DFT results

Ca6SiGeO2 (space group Fm-3m) by SevenNet-l3i5 (machine-learned potential) → formation energy from the elements -1.52 eV/atom
L12 CrPt3 by PBEsol+DMFT → largest long-lived d-shell local moment in the paramagnetic state 3.529 Bohr magnetons, largest instantaneous d-shell magnetic moment 3.771 Bohr magnetons
BaSiS3 (space group C2/m) by PBEsol → V/N 24.2 Å³ per atom
Zr6WPt (space group I4/mmm), [110] axis strained uniaxially by -1.6% by r2SCAN (remark: without LO-TO splitting) → highest phonon wavenumber at q = 0 (without LO–TO splitting) 202 cm⁻¹
In2Ga2Sb3As (space group C2) by PBE0 → calculated electronic band gap 0.95 eV
K2BeGeTe4 (space group I-4), ε_biax = +3% in the (001) plane, all other strains zero by DD-r2SCANH → calculated minimum vertical band gap 2.364 eV
VMoSe3Te (space group P3m1) by r2SCAN+rVV10+SOC → largest on-site spin moment 1.193 Bohr magnetons, maximum on-site orbital magnetic moment (absolute value) 0.009 Bohr magnetons
NiAs-type scandium monotelluride (space group P63/mmc), biaxial ε∥ = -2%, (11-20) plane by OFR2 → density of electronic states g(E) within roughly 0.2 eV on either side of the Fermi level 0.769 states/eV per atom, strain energy 7.707 meV per atom, ⟨σ∥⟩ (tension positive) -2.369 GPa
HfTi2S3 (space group P-62c) by r2SCAN → formation energy from the elements -1.68 eV/atom
AuIn3As2Te2 (space group P-4m2), at 2 GPa by PBEsol → calculated electronic band gap 0.00 eV
PdSn2 (space group Pnnm) by r2SCAN → density ρ 8.408 g/cc, mean nearest-neighbour (NN) spacing 2.710 angstrom, cell length a 6.436 angstrom, b-axis length 6.519 angstrom, length of lattice vector c 3.237 angstrom, average distance from the Sn site to its 4 nearest neighbors 2.767 angstrom
CuHg2GaTe3S (space group Cm) by LDA → V/N 27.5 Å³ per atom